crystal; symmetry; case; theory; remark; result
P1 Sc3 Te2; I4/mmm, No. 139; on the lattice of In3PTe2; PBEsol; -; density of states within about 0.2 eV of the Fermi level 0.551 states/eV per atom
Mo1 S2 Te2 Ti1; P-6m2, No. 187; -; vdW-DF-C09; -; "density of states within about 0.2 eV of the Fermi level 0.639 states/eV per atom; largest spin moment on one atom 0.000 μB"
Cu6 Ge1 Li1; P-6m2, No. 187; -; LDA; -; density of states within about 0.2 eV of the Fermi level 0.279 states/eV per atom
YNi2Al3; P6/mmm; -; HSE06; -; density of states within about 0.2 eV of the Fermi level 0.417 states/eV per atom
Ti6O; P-31m; +1.2% uniaxial strain along [0001]; LDA; -; "density of states within about 0.2 eV of the Fermi level 0.758 states/eV per atom; energy relative to the unstrained cell 1.581 meV/atom; uniaxial stress, positive in tension 2.703 GPa"
In1 Sn1; P4/mmm, No. 123; -2% uniaxial strain along [100]; PBEsol; -; "density of states within about 0.2 eV of the Fermi level 0.488 states/eV per atom; mean Fermi velocity 11.61 10⁵ m/s"
C1 N1 Ta1 Zr2; C2, No. 5; -; r²SCAN-L; -; density of states within about 0.2 eV of the Fermi level 0.344 states/eV per atom
Ca2RhNiZn; Imm2; at 3 GPa; v2-sregTM; -; density of states within about 0.2 eV of the Fermi level 0.437 states/eV per atom
C2 Hf1 Si1 Ta2; I4mm, No. 107; -; vdW-DF3-opt2; -; density of states within about 0.2 eV of the Fermi level 0.383 states/eV per atom
Al1 Mn1 Rh2; P4/mmm, No. 123; -; PBEsol+SOC; -; "density of states within about 0.2 eV of the Fermi level 0.495 states/eV per atom; largest spin moment on one atom 3.402 μB; largest orbital moment on one atom, in size 0.031 μB"
B2 Co3 Ho1; P6/mmm, No. 191; +1.5% uniaxial strain along [11-20]; OFR2; doubtful; "density of states within about 0.2 eV of the Fermi level 0.572 states/eV per atom; spin polarisation near the Fermi level -23.07 %"
Sn1 Ta5; Cmmm, No. 65; -; HSE06; -; density of states within about 0.2 eV of the Fermi level 0.452 states/eV per atom